Computed values

r²SCAN with HSE06 band edges gives the YCo₅–4H-SiC(0001̄) interface (remark: this method failed its lab check) a φBn of 1.49 eV and a φBp of 1.65 eV.